First-principles data

We ran PBEsol + Boltzmann transport with a constant mean free path on PbCdCa (space group P-62m, #189) (r2SCAN structure) (remark: not checked against measurements) and found that its orbital MR (B ⊥ I, Bλ = 100 T nm, three-axis average) is 1.6 %, its orbital MR (B ⊥ I, Bλ = 1000 T nm, three-axis average) is 64 %, its orbital Δρ∥/ρ0 averaged over three axes at Bℓ = 100 T·nm is 0.48 % and its orbital Δρ∥/ρ0 averaged over three axes at Bℓ = 1000 T·nm is 10 %.
We ran r²SCAN + Boltzmann transport with a constant mean free path on YZnGa (space group P63/mmc) (r2SCAN structure) (remark: not checked against measurements) and found that its orbital MR (B ⊥ I, Bλ = 100 T nm, three-axis average) is 1.9 %, its orbital MR (B ⊥ I, Bλ = 1000 T nm, three-axis average) is 52 %, its orbital Δρ∥/ρ0 averaged over three axes at Bℓ = 100 T·nm is 0.61 % and its orbital Δρ∥/ρ0 averaged over three axes at Bℓ = 1000 T·nm is 11 %.
We ran PBEsol + Boltzmann transport with a constant mean free path on CdZr2 (space group I4/mmm, #139) (r2SCAN structure) (remark: not checked against measurements) and found that its orbital MR (B ⊥ I, Bλ = 100 T nm, three-axis average) is 1.9 %, its orbital MR (B ⊥ I, Bλ = 1000 T nm, three-axis average) is 67 %, its orbital Δρ∥/ρ0 averaged over three axes at Bℓ = 100 T·nm is 0.88 % and its orbital Δρ∥/ρ0 averaged over three axes at Bℓ = 1000 T·nm is 19 %.
When La2B3Cl (space group P-6m2, #187) (r2SCAN structure) is calculated with HSE06 + Boltzmann transport with a constant mean free path (remark: not checked against measurements), the orbital MR (B ⊥ I, Bλ = 100 T nm, three-axis average) is 1.5 %, the orbital MR (B ⊥ I, Bλ = 1000 T nm, three-axis average) is 56 %, the orbital Δρ∥/ρ0 averaged over three axes at Bℓ = 100 T·nm is 0.61 % and the orbital Δρ∥/ρ0 averaged over three axes at Bℓ = 1000 T·nm is 16 %.
When AuBa (space group Pnma, #62) (r2SCAN structure, axes b < c < a) is calculated with LAK + Boltzmann transport with a constant mean free path (remark: not checked against measurements), the orbital MR (B ⊥ I, Bλ = 100 T nm, three-axis average) is 2.5 %, the orbital MR (B ⊥ I, Bλ = 1000 T nm, three-axis average) is 81 %, the orbital Δρ∥/ρ0 averaged over three axes at Bℓ = 100 T·nm is 1.3 % and the orbital Δρ∥/ρ0 averaged over three axes at Bℓ = 1000 T·nm is 27 %.
When Y3Ge5 (space group Fdd2, #43) (r2SCAN structure, axes a < c < b) is calculated with r²SCAN + Boltzmann transport with a constant mean free path (remark: not checked against measurements), the orbital MR (B ⊥ I, Bλ = 100 T nm, three-axis average) is 3.6 %, the orbital MR (B ⊥ I, Bλ = 1000 T nm, three-axis average) is 75 %, the orbital Δρ∥/ρ0 averaged over three axes at Bℓ = 100 T·nm is 1.2 % and the orbital Δρ∥/ρ0 averaged over three axes at Bℓ = 1000 T·nm is 16 %.
We ran r²SCAN + Boltzmann transport with a constant mean free path on Ir3Lu5 (space group P6_3/mcm, #193) (r2SCAN structure) (remark: not checked against measurements) and found that its orbital MR (B ⊥ I, Bλ = 100 T nm, three-axis average) is 3.2 %, its orbital MR (B ⊥ I, Bλ = 1000 T nm, three-axis average) is 73 %, its orbital Δρ∥/ρ0 averaged over three axes at Bℓ = 100 T·nm is 1.7 % and its orbital Δρ∥/ρ0 averaged over three axes at Bℓ = 1000 T·nm is 24 %.
We ran PBEsol + Boltzmann transport with a constant mean free path on K2SnBi (space group Pbcm) (r2SCAN structure, axes c < a < b) (remark: not checked against measurements; without dispersion, so weakly bound layers or chains may lie too far apart) and found that its orbital MR (B ⊥ I, Bλ = 100 T nm, three-axis average) is 2.4 %, its orbital MR (B ⊥ I, Bλ = 1000 T nm, three-axis average) is 69 %, its orbital Δρ∥/ρ0 averaged over three axes at Bℓ = 100 T·nm is 0.66 % and its orbital Δρ∥/ρ0 averaged over three axes at Bℓ = 1000 T·nm is 5.4 %.
When Al7Au3Lu (space group R-3c, #167) (r2SCAN structure) is calculated with LAK + Boltzmann transport with a constant mean free path (remark: not checked against measurements), the orbital MR (B ⊥ I, Bλ = 100 T nm, three-axis average) is 2.4 %, the orbital MR (B ⊥ I, Bλ = 1000 T nm, three-axis average) is 53 %, the orbital Δρ∥/ρ0 averaged over three axes at Bℓ = 100 T·nm is 1.5 % and the orbital Δρ∥/ρ0 averaged over three axes at Bℓ = 1000 T·nm is 30 %.
We ran LAK + Boltzmann transport with a constant mean free path on HfSiTe (space group P4/nmm) (r2SCAN structure) (remark: not checked against measurements; without dispersion, so weakly bound layers or chains may lie too far apart) and found that its orbital MR (B ⊥ I, Bλ = 100 T nm, three-axis average) is 3.2 %, its orbital MR (B ⊥ I, Bλ = 1000 T nm, three-axis average) is 94 %, its orbital Δρ∥/ρ0 averaged over three axes at Bℓ = 100 T·nm is 2.8 % and its orbital Δρ∥/ρ0 averaged over three axes at Bℓ = 1000 T·nm is 58 %.
We ran HSE06 + Boltzmann transport with a constant mean free path on gamma-titanium monohydride (space group P4_2/mmc, #131) (r2SCAN structure) (remark: not checked against measurements; the lattice has imaginary phonons at 295 K in one or more functionals) and found that its orbital MR (B ⊥ I, Bλ = 100 T nm, three-axis average) is 1.3 %, its orbital MR (B ⊥ I, Bλ = 1000 T nm, three-axis average) is 38 %, its orbital Δρ∥/ρ0 averaged over three axes at Bℓ = 100 T·nm is 0.25 % and its orbital Δρ∥/ρ0 averaged over three axes at Bℓ = 1000 T·nm is 6.1 %.
When Ti6O (space group P-31c, #163) (r2SCAN structure) is calculated with r²SCAN + Boltzmann transport with a constant mean free path (remark: not checked against measurements), the orbital MR (B ⊥ I, Bλ = 100 T nm, three-axis average) is 3.1 %, the orbital MR (B ⊥ I, Bλ = 1000 T nm, three-axis average) is 51 %, the orbital Δρ∥/ρ0 averaged over three axes at Bℓ = 100 T·nm is 1.6 % and the orbital Δρ∥/ρ0 averaged over three axes at Bℓ = 1000 T·nm is 22 %.